DFT results

Crystal  Space group  Case  Theory  Remark  Result
monoclinic CaAl₂O₄ (calcium monoaluminate)  P2₁/m  -0.8% (001) biaxial strain  r2SCAN  -  energy relative to the unstrained cell 1.744 meV/atom; mean in-plane stress, positive in tension -3.422 GPa
monoclinic Na₃LiCu₄S₄  C2/m  -  PET-OMat-S+D3(BJ) (machine-learned potential)  -  transverse speed of sound in a polycrystal 2.823 km/s; elastic Debye temperature 370.9 K
tetragonal MgCeSn  I4/mmm  (100) plane strained biaxially by +3%, remaining dimensions unchanged  PET-OMat-S (machine-learned potential)  without LO-TO splitting  highest zone-center phonon frequency 196 cm⁻¹
tetragonal TaWPd₂  P4mm  -  PET-MAD-S 1.6 (machine-learned potential)  doubtful: the cell is unstable against strain in DFT  shear modulus (Hill average) 53.00 GPa; Young's modulus (Hill average) 146.8 GPa; elastic constant C11 262.7 GPa; elastic constant C12 245.3 GPa; elastic constant C13 162.6 GPa; elastic constant C33 269.3 GPa
Co2NiCu3Sn6  R-3  at 4 GPa  PET-OMAD-S (machine-learned potential)  without LO-TO splitting  highest zone-center phonon frequency 267 cm⁻¹
trigonal In₄Al₂AsSb₅  P3m1  (0001) plane strained biaxially by +2%, remaining dimensions unchanged  r2SCAN  -  lowest optical phonon at the zone centre (negative if imaginary) 26.15 cm⁻¹
trigonal B₆PAs₃Sb₂  P3m1  -  PET-OMat-S (machine-learned potential)  without LO-TO splitting  highest zone-center phonon frequency 729 cm⁻¹
hexagonal NaAlPH  P6₃mc  -  HSE06  -  calculated smallest direct gap 3.852 eV
Hf4PdCu  P4/mmm  -  TM  -  volume 18.6 Å³ per atom
monoclinic InAlGa₂PSb₃  Cm  -  LDA  -  volume 27.0 Å³ per atom
delafossite LaCuO2  R-3m  -  mBJ  -  calculated band gap 2.79 eV
hexagonal Ti₂AuAgAl₂  P6̄m2  -  PBEsol  -  resistivity at 300 K 44.1 μΩ cm
monoclinic AgCNS  -  [010]–[100] shear strain: +1.5%  HSE06  -  calculated smallest direct gap 3.927 eV; energy relative to the unstrained cell 0.139 meV/atom; shear stress 0.156 GPa
orthorhombic Ag₃PS₄ (silver orthothiophosphate)  Pmn2₁  -0.5% (100) biaxial strain  PBEsol  -  lowest optical phonon at the zone centre (negative if imaginary) 29.17 cm⁻¹
ZrGe  Pnma  -  AM05  doubtful: it includes the strain energy of another functional's geometry  formation energy -0.90 eV per atom
wurtzite-stannite CZSiS  -  -1.5% (001) biaxial strain  PET-MAD-S 1.6 (machine-learned potential)  -  energy relative to the unstrained cell 4.152 meV/atom; mean in-plane stress, positive in tension -2.514 GPa